DFT results

Compound & Symmetry & experiment & Functional & Result \\
\hline
monoclinic KSrFeBr5 & C2/c & - & r2SCAN+U+rVV10 & magnetic moment 0.00 Bohr magnetons per atom \\
tetragonal LaTa2Ru3 & P4/mmm & - & r²SCAN & lightness (L*) 79; a* 2; b* (CIELAB color) 1; CIELAB chroma C* 2 \\
monoclinic Zr6Ir5Pd & P2/m & - & r²SCAN & plasma frequency 4.84 eV; RMS Fermi velocity 4.98 ×10⁵ m/s; ρλ 11.3 ×10⁻¹⁶ Ω m²; ωp,min 4.38 eV; largest principal plasma frequency 5.41 eV; ρ0λ along the best axis 8.79 ×10⁻¹⁶ Ω m² \\
Gd3Ni7B2 & P63/mmc & saturation moment per atom 1.74 μB (4.2 K, at 7 T) & r²SCAN & magnetic moment 0.60 Bohr magnetons per atom \\
half-Heusler LuPtSb & - & - & r²SCAN & average Bader charge of Lu 1.73 e; average Bader charge of Pt -1.54 e; average Bader charge of Sb -0.19 e \\
orthorhombic La5AgZn2 & Ibam & - & r²SCAN & heat of formation -0.20 eV atom⁻¹ \\
monoclinic NiGe14Si17 & Pm & - & r²SCAN & nickel 3d density of states at the Fermi energy per eV per nickel atom 0.40; germanium 4s density of states at the Fermi energy per eV per germanium atom 0.008; germanium 4p density of states at the Fermi energy per eV per germanium atom 0.049; silicon 3p density of states at the Fermi energy per eV per silicon atom 0.042 \\
trigonal Ag2FeF8 & P-3m1 & - & r2SCAN+U & maximum sphere-projected spin moment 3.57 μ_B \\
orthorhombic Pd6Au5In & Cmmm & - & r²SCAN & ⟨V_Bader⟩(Pd) 15.5 Å^3; ⟨V_Bader⟩(Au) 17.7 Å^3; ⟨V_Bader⟩(In) 14.4 Å^3 \\
Ni5Pt & P4/mmm & - & r²SCAN & dNN(Ni–Ni) 2.45 Å; dNN(Pt–Pt) 2.59 Å \\
LaY2As3 & P-3m1 & - & r2SCAN+rVV10 & V/N 26.1 Å³ per atom \\
monoclinic Ba2Zn(PO4)2 & C2/m & - & r²SCAN & pressure derivative of the band gap 34.8 meV/GPa; theoretical hydrostatic deformation potential of the gap (dE_g/dlnV) -2.27 eV; theoretical logarithmic volume derivative of the minimum direct bandgap -2.87 eV; modulus of hydrostatic compression 65.2 GPa \\
monoclinic Cs2RbTbCl6 & P21/c & - & r2SCAN+rVV10 & hole mass along the b-axis 9.6 m₀; effective hole mass parallel to a 21 m₀ \\
orthorhombic BaLa2CrO5 & Immm & - & r2SCAN+U & convex hull distance ΔE_hull 112 meV atom⁻¹; D_calc 6.35 g/cc \\
tetragonal Cu2Au2Sb & P4/mbm & - & r²SCAN & theoretical band gap in the presence of spin-orbit coupling 0.00 eV \\
hexagonal BaInGe & P63/mmc & - & r²SCAN & imaginary dielectric function ε2 (interband only) at 0.5 eV 24; imaginary dielectric function ε2 (interband only) at 0.75 eV 14; imaginary dielectric function ε2 (interband only) at 1 eV 13; imaginary dielectric function ε2 (interband only) at 1.25 eV 12; imaginary dielectric function ε2 (interband only) at 1.5 eV 14; imaginary dielectric function ε2 (interband only) at 2 eV 18 \\